Calculated properties

We ran DFT-r2SCAN on ScMg$_{2}$Ag$_{3}$ in P4/mmm, no. 123 and found that its bulk modulus is 73 GPa.

When Ni2IrPdSi2 in P4mm is calculated with DFT-r2SCAN, the bulk modulus is 235 GPa.